Simulation summary

* β-silicon nitride, nearest-neighbor Hᵢ–C_Si pair, charge 0, spin 1/2, about Cs symmetry, nucleus: Si with 4 N at 1.73 Å, 4.87 Å from the atom with the most spin, mean of 2 alike: HSE06 (remark: this charge is never the stable one; the isotropic part lacks core polarization) eigenvalue of A(²⁹Si) closest to zero -2.81 MHz, intermediate-magnitude principal value of the ²⁹Si hyperfine tensor -2.91 MHz, ²⁹Si HF tensor principal value Aii (largest in magnitude) -3.66 MHz
* diamond cubic Si [Fd-3m], Se on Si's site next to a vacancy of Si, charge 0, spin 1, about C3v symmetry, nucleus: Si with 4 Si at 2.36 to 2.37 Å, 3.99 Å from the atom with the most spin, mean of 6 alike: HSE06 (remark: the ground state is unsure; the isotropic part lacks core polarization) eigenvalue of A(²⁹Si) closest to zero -10.2 MHz, intermediate-magnitude principal value of the ²⁹Si hyperfine tensor -10.5 MHz, ²⁹Si HF tensor principal value Aii (largest in magnitude) -16.4 MHz
* 4H-silicon carbide, nearest-neighbor Fᵢ–Fᵢ pair, 4H polytype, charge -1, spin 1/2, about Cs symmetry, nucleus: Si with 4 C at 1.85 to 1.89 Å, 4.41 Å from the atom with the most spin: HSE06 (remark: this charge is never the stable one; the isotropic part lacks core polarization) eigenvalue of A(²⁹Si) closest to zero -6.77 MHz, intermediate-magnitude principal value of the ²⁹Si hyperfine tensor -6.82 MHz, ²⁹Si HF tensor principal value Aii (largest in magnitude) -10.2 MHz
* alpha-quartz SiO2 [P3221], Cr on Si's site, charge 0, spin 1, about C2 symmetry, nucleus: Si with 4 O at 1.61 to 1.62 Å, 3.13 Å from the atom with the most spin, mean of 2 alike, the lower in isotropic coupling's size of 2 such: HSE06 (remark: the isotropic part lacks core polarization) eigenvalue of A(²⁹Si) closest to zero -3.20 MHz, intermediate-magnitude principal value of the ²⁹Si hyperfine tensor -3.83 MHz, ²⁹Si HF tensor principal value Aii (largest in magnitude) -5.92 MHz
* hafnium silicate (HfSiO₄) [I4₁/amd], Hᵢ center, charge 0, spin 1/2, about C2 symmetry, nucleus: Si with 4 O at 1.63 to 1.64 Å, 1.91 Å from the atom with the most spin, mean of 2 alike: HSE06 (remark: this charge is never the stable one; the isotropic part lacks core polarization) eigenvalue of A(²⁹Si) closest to zero 23.2 MHz, intermediate-magnitude principal value of the ²⁹Si hyperfine tensor 27.7 MHz, ²⁹Si HF tensor principal value Aii (largest in magnitude) 28.2 MHz
* zinc-blende Si₀.₅Ge₀.₅, Cᵢ center, an ordered alloy, charge -1, spin 1/2, about Cs symmetry, nucleus: Si with 4 Ge at 2.38 to 2.40 Å, 5.74 Å from the atom with the most spin, mean of 4 alike: HSE06 (remark: the isotropic part lacks core polarization) eigenvalue of A(²⁹Si) closest to zero -19.4 MHz, intermediate-magnitude principal value of the ²⁹Si hyperfine tensor -19.7 MHz, ²⁹Si HF tensor principal value Aii (largest in magnitude) -23.7 MHz
* sinoite (disilicon dinitride oxide), B_Si center, charge 0, spin 1/2, about C1 symmetry, nucleus: Si with 1 O at 1.61 Å and 3 N at 1.69 to 1.81 Å, 1.81 Å from the atom with the most spin, mean of 2 alike: HSE06 (remark: the isotropic part lacks core polarization) eigenvalue of A(²⁹Si) closest to zero 26.5 MHz, intermediate-magnitude principal value of the ²⁹Si hyperfine tensor 26.8 MHz, ²⁹Si HF tensor principal value Aii (largest in magnitude) 27.5 MHz